Calculated properties

Q: What does r²SCAN+rVV10 give for monoclinic BaThTe₄ (space group C2/m)?
A: The bulk modulus is 41 GPa.